Q: What does r2SCAN give for YCo2Al2 (I4/mmm)?
A: The formation energy is -0.34 eV atom⁻¹.

Task: estimate the r²SCAN+rVV10 result for Cs4Pa3PuS12 (Im-3m).
Answer: formation energy -1.75 eV atom⁻¹

Q: What does r²SCAN+rVV10 give for Sr4SbI5 (C2/m)?
A: The formation energy is -1.81 eV atom⁻¹.

Task: estimate the r²SCAN+rVV10 result for K2CaThTe4 (P2/m).
Answer: formation energy -1.58 eV atom⁻¹

Q: What does r2SCAN give for CaLaCuAg (F-43m)?
A: The formation energy is -0.18 eV atom⁻¹.

Q: What does r2SCAN give for HfTaFe2 (P4/mmm)?
A: The formation energy is -0.08 eV atom⁻¹.

Q: What does r2SCAN give for NaLiNH (Pnma)?
A: The formation energy is -0.41 eV atom⁻¹.

Q: What does r²SCAN+rVV10 give for K2HgTiS4 (I-4)?
A: The formation energy is -1.19 eV atom⁻¹.